Formula, Space group, Method, Mixing energy relative to BiCl3 and YCl3 in the Pm-3m structure [meV atom⁻¹]
yttrium bismuth chloride YBiCl6, "P4/mmm, no. 123", r2SCAN, 12.3